Simulation summary

## Al(111) (clean surface), surface Al atom (bonded to 6 Al, and to C and Co of the adsorbate; 0.3 Å above the adsorbate-free surface's top heavy atom) beside the adsorbed product of the step Co(C5H5)(CO)* → Co(C5H5)* + CO* (earlier: CoCp(CO)2 dissociates at its bond to CO), coverage 0.91 × 10¹⁴ cm⁻²
r2SCAN+rVV10 results
remark: the product may have lower forms
shortest Al-Al bond distance: 2.68 Å
Al-Al bond length (max): 2.98 Å
aluminum–carbon bond distance to the adsorbate: 2.16 Å
aluminum–cobalt bond distance to the adsorbate: 2.61 Å